Simulation summary

Crystal & Space group & System & Functional & Remark & Surface energy σ [J/m^2] \\
\hline
Ca-Au-Pb compound CaAuPb & Pmmn & (031) facet & r²SCAN & - & 0.69 \\
Pt-Zn compound PtZn & Pm$\bar{3}$m & (210) facet & GGA-PBE & - & 1.24 \\
Pd-Au compound PdAu & Pmma & (001) facet & r²SCAN & - & 1.21 \\
LaPoF & P6$_3$/mmc & (10$\bar{1}$0) facet & r²SCAN+rVV10 & - & 0.59 \\
Cs$_2$Cu$_4$O$_3$ (cesium copper oxide) & C2/m & (001) facet & r²SCAN+rVV10 & - & 0.26 \\
tetragonal KN$_3$ & I4/mcm & (112) facet & r²SCAN+rVV10 & - & 0.30 \\
BaAlSiH & P3m1 & (0001) surface & r²SCAN+rVV10 & may be polar & 1.09 \\
LuTi$_2$Si (lutetium titanium silicide) & Cmcm & (010) facet & r²SCAN & - & 1.01 \\
Li-Pt-Al compound LiPt$_2$Al & Fm$\bar{3}$m & (331) facet & r²SCAN & - & 1.53 \\
Na3Ca2BiO6 & Fddd & (010) surface & r²SCAN+rVV10 & - & 0.89 \\
KScCl$_2$F$_2$ & P4/mmm & (001) facet & r²SCAN & - & 0.24 \\
RuAsTe & P21/c & (100) surface & r²SCAN+rVV10 & - & 1.11 \\
rock salt ZrO & - & (311) facet & GGA-PBE & perhaps lowered by a distortion & 0.60 \\
CaLa$_3$AlSi$_5$ (calcium lanthanum aluminum silicide) & Amm2 & (001) facet & r²SCAN & - & 0.62 \\
GeVSe & P4/nmm & (001) facet & r²SCAN & - & 0.45 \\
BaSiH2 & Pnma & (100) surface & r²SCAN+rVV10 & - & 0.69 \\
PdO$_2$ (palladium oxide) & Pnnm & (110) facet, another termination & r²SCAN & may be polar & 1.28 \\
LaCoSi3 & I4mm & (100) surface, no spin & r²SCAN & - & 1.26 \\
Ta-Mo-Au compound Ta$_2$MoAu & Fm$\bar{3}$m & (331) facet & r²SCAN+rVV10 & - & 2.73 \\
RaYbSbH & P4/nmm & (001) facet & r²SCAN+rVV10 & - & 0.31 \\
ScAl3C3 & P63/mmc & (10-12) surface & r²SCAN & - & 2.29 \\
LaAlSi & P-6m2 & (10-11) surface & r²SCAN & - & 1.00 \\
BaNiS$_2$ (barium nickel sulfide) & P4/nmm & (001) facet, spin-paired calculation & GGA-PBE & - & 0.23 \\
Ca$_3$Ir$_4$Ge$_4$ (calcium iridium germanide) & I$\bar{4}$3m & (111) facet & r²SCAN+rVV10 & - & 1.61 \\